First-principles data

initially bare Cu(111), then modified (added F: 6.1 per nm²), recoil ejection of F from the surface, kick along the outward normal to the F atom, which has 3 F-Cu bonds to the surface and is outermost, 0.66 nm² cell at 0 K
functional: r²SCAN molecular dynamics
remark: not checked against measurements
outward kinetic energy left to the F once it has escaped (estimated after a recoil of 4.32 eV): 0.15 eV
outward kinetic energy left to the F once it has escaped (estimated after a recoil of 5.934 eV): 1.80 eV